We ran r2SCAN+rVV10 shifted to the HSE06 gap on Li2Cd(CO3)2 (space group R-3) and found that its RI at 589 nm (polarization ⊥ c) is 1.75 and its index of refraction along c at a wavelength of 589 nm is 1.57.
When LiBeAs (space group P4/nmm) is calculated with r2SCAN shifted to the HSE06 gap, the RI at 589 nm (polarization ⊥ c) is 3.21 and the index of refraction along c at a wavelength of 589 nm is 3.05.
When PrScTeO6 (space group P-31c) is calculated with r2SCAN shifted to the HSE06 gap, the RI at 589 nm (polarization ⊥ c) is 1.93 and the index of refraction along c at a wavelength of 589 nm is 1.87.
When BaMg2P2 (space group I4/mmm) is calculated with r2SCAN shifted to the HSE06 gap, the RI at 589 nm (polarization ⊥ c) is 3.22 and the index of refraction along c at a wavelength of 589 nm is 3.37.
When MoO(AsF6)F3 (space group P21/c) is calculated with r2SCAN+rVV10 shifted to the HSE06 gap, the nb(589 nm) is 1.58, the refractive index at 589 nm at 8° to the c axis is 1.59 and the refractive index (589 nm, nearly ⊥ bc plane) is 1.64.
We ran r2SCAN shifted to the HSE06 gap on K2MgO2 (space group Ibam) and found that its n (E ∥ a, λ = 589 nm) is 1.68, its nb(589 nm) is 1.65 and its index of refraction along c at a wavelength of 589 nm is 1.67.
When Rb2Na2BaBi2 (space group R-3m) is calculated with r2SCAN+rVV10 shifted to the HSE06 gap, the RI at 589 nm (polarization ⊥ c) is 3.93 and the index of refraction along c at a wavelength of 589 nm is 3.68.
When Sr2AgAuO4 (space group C2/m) is calculated with r2SCAN shifted to the HSE06 gap, the refractive index at 589 nm at 24° to the c axis is 2.08, the refractive index n at 26° from [100] (λ = 589 nm) is 2.51 and the nb(589 nm) is 2.81.
We ran r2SCAN shifted to the HSE06 gap on Cd2SiF8 (space group C2/m) and found that its nb(589 nm) is 1.48, its refractive index at 589 nm nearly normal to the ab plane is 1.50 and its refractive index n at 9° from [100] (λ = 589 nm) is 1.51.
When SrMg14NiO16 (space group Pmmm) is calculated with r2SCAN+U shifted to the HSE06 gap, the n (E ∥ a, λ = 589 nm) is 1.77, the nb(589 nm) is 1.75 and the index of refraction along c at a wavelength of 589 nm is 1.74.
We ran r2SCAN shifted to the HSE06 gap on K4LaPu3O12 (space group I4/mmm) and found that its RI at 589 nm (polarization ⊥ c) is 2.28 and its index of refraction along c at a wavelength of 589 nm is 2.27.
We ran r2SCAN shifted to the HSE06 gap on KBa2PuO6 (space group P21/c) and found that its refractive index at 589 nm at 11° to the c axis is 2.08, its nb(589 nm) is 2.10 and its refractive index n at 24° from [100] (λ = 589 nm) is 2.11.
When SrNp(PO4)2 (space group Cmce) is calculated with r2SCAN shifted to the HSE06 gap, the n (E ∥ a, λ = 589 nm) is 1.78, the nb(589 nm) is 1.75 and the index of refraction along c at a wavelength of 589 nm is 1.80.
When HfGeBr6 (space group C2/m) is calculated with r2SCAN+rVV10 shifted to the HSE06 gap, the nb(589 nm) is 2.21, the refractive index at 589 nm at 32° to the c axis is 2.49 and the refractive index n at 50° from [100] (λ = 589 nm) is 2.54.
We ran r2SCAN shifted to the HSE06 gap on K2Dy4Cu4Se9 (space group C2/m) and found that its refractive index n at 18° from [100] (λ = 589 nm) is 2.80, its nb(589 nm) is 2.86 and its refractive index at 589 nm at 38° to the c axis is 2.99.
We ran r2SCAN shifted to the HSE06 gap on Li3(NH)(NH2) (space group Pm) and found that its nb(589 nm) is 1.72, its refractive index at 589 nm at 20° to the c axis is 1.75 and its refractive index n at 20° from [100] (λ = 589 nm) is 1.80.